Calculated properties

- Bi₃S₉Sb₂Sc in P3m1: PBE0 computed VBM–CBM gap 1.68 eV
- HfAlGe in Cmcm, +0.75% biaxial strain in the (001) plane: vdW-DF-C09 DOS within ~0.2 eV of EF 0.420 states/eV per atom
- As2O5 in P63/mmc: PBEsol+D3(BJ) reciprocal of the direction-averaged inverse hole effective mass 1.796 m₀
- CdPbSTe in R3m, +1.5% biaxial strain in the (0001) plane: LAK computed VBM–CBM gap 0.64 eV
- Fe3CoPdIr in P3m1: MS-PBEl total magnetic moment per atom 1.83 μB/atom
- C₂I₆La₆Si in C2/m: TASK (remark: doubtful) reciprocal of the direction-averaged inverse hole effective mass 2.912 m₀
- CuSiSr in P6₃/mmc: hybrid DFT (HSE06) formation energy per atom -0.32 eV/atom
- Bi₃CrS₂Se₆ in C2/m: rev-vdW-DF2 (remark: doubtful: it relaxed to a cell whose proportions differ from the given one's by over 8%) formation energy per atom -0.24 eV/atom